DFT results

We ran DFT-PBEsol on strontium hafnium tin oxide (Sr2HfSnO6) in P4/mmm, no. 123 and found that its electron effective mass m* is 0.34 mₑ. We ran LAK on magnesium zinc oxide (Mg3Zn4O7) in R3m, no. 160 (R3m ordering, 29% unlike pairs) (remark: doubtful: it includes the strain energy of another functional's geometry) and found that its ΔEf is -2.27 eV/atom. When strontium zirconium titanium oxide (Sr2ZrTiO6) in Pmm2, no. 25 is calculated with PBEsol+U, the calculated direct band gap is 2.670 eV. When NaLiFe2F7 in Imma is calculated with DFT (r2SCAN), the magnetic moment is 0.05 Bohr magnetons per atom. When ruthenium titanium sulfide (RuTiS4) in Cmmm, no. 65 (at 5 gigapascals) is calculated with PET-OMat-S (machine-learned potential), the volume is 17.9 Å3/atom. When gallium aluminum sulfide (Ga3AlS6) in R3, no. 146 is calculated with DFT (r2SCAN), the ΔEf is -0.78 eV/atom. We ran HSE06@PBE on a sheet of Bi2Te2Se (-1% biaxial strain in its plane) and found that its CBM depth below vacuum is 4.12 eV. When ZrAl2Pb in Pmm2 (on the lattice of ZrAl2Sn) is calculated with DFT-PBE (remark: doubtful), the Fermi velocity averaged over the Fermi surface is 4.839 10⁵ m/s.